TaN (Fm-3m), free-standing 0.43 nm diameter [100] nanowire, 6 atoms per repeat, as Ta3N3 / r2SCAN / share of the bulk's bonds lost in the ideal cut (bonds of up to 2.64 Å): 44 % / share of undercoordinated atoms in the ideal cut: 100 %
amorphous 1:4:1 indium-gallium-zinc oxide, O atom (bonded to 1 In and 2 Ga; 3.27 Å from the defect) at interstitial H (charge +1; as a hydroxyl; nearest metals Ga at 2.5 Å, Ga at 2.6 Å, Ga at 2.6 Å, Ga at 3.1 Å and Ga at 3.2 Å) / r2SCAN (remark: not checked against measurements; a learned potential made the glass; without the cell's charged background, about 0.2 eV higher per unit of positive charge; with the core hole its sign may differ) / initial-state O 1s binding-energy shift (relative to its element's mean in the defect-free film): -0.10 eV / initial-state O 1s binding-energy shift (relative to the same atom without the defect): 0.10 eV
TaC (Fm-3m), Bi on Ta's site, rich limits set by the pure elements or spontaneous vacancies, ignoring other compounds / RPBE on r2SCAN geometries (remark: not checked against measurements) / solution energy (Ta-rich, Bi from bulk Bi): 6.76 eV / solution energy (C-rich, Bi from bulk Bi): 6.34 eV
monoclinic HfO2 (P21/c), S on O's site next to Zr on Hf's site, charge -1, spin 1/2, on the O site with 3 Hf at a mean 2.08 Å, about C1 symmetry, nucleus: Hf with 7 O at 2.05 to 2.25 Å, 3.3 Å from the atom with the most spin / PBEsol on HSE06 geometries (remark: hardly checked against measurements for such a metal; the isotropic part lacks core polarization) / isotropic ¹⁷⁷Hf hyperfine coupling a: 7.00 MHz / axial ¹⁷⁷Hf hyperfine coupling b (A∥ = a + 2b): -0.68 MHz